We ran DFT (r2SCAN) on Na2ZnSnCl6 (sodium zinc tin chloride) (R3) (at the lattice parameters of Na2CdSnCl6) (remark: without LO-TO splitting) and found that its ω_max(Γ) is 265 cm-1.
When AgCd2GaO4 (I-42m) is calculated with MACE-MPA-0 (machine-learned potential), the lowest ω_opt(Γ) (< 0 if imaginary) is 42.43 cm-1.
We ran hybrid DFT (HSE06) on In2Ga3P3As2 (R3m) ((11-20) plane strained biaxially by +1.5%) and found that its calculated minimum direct band gap is 0.688 eV, its strain-induced change in total energy is 5.066 meV/atom and its average in-plane stress (tensile positive) is 2.262 GPa.
When La2CoAg3Si4 (lanthanum cobalt silver silicide) (C222) is calculated with DFT (r2SCAN) (remark: not the ground state), the electronic DOS in a window of about ±0.4 eV centered on the Fermi energy is 0.335 states/eV per atom, the electron spin polarization in an energy window around EF is -17.30 %, the maximum phonon frequency at Γ (simulation cell) is 395.3 cm-1, the maximum atom-resolved spin moment is 1.670 μB and the alloy formation enthalpy from the I4/mmm parent compounds LaAg2Si2 and LaCo2Si2 is 39.35 meV/atom.